crystal	space group	case	theory	lowest optical phonon at the zone centre (negative if imaginary) [cm⁻¹]
YIn2ScN4	Pm	on the lattice of YIn2GaN4	r2SCAN	79.37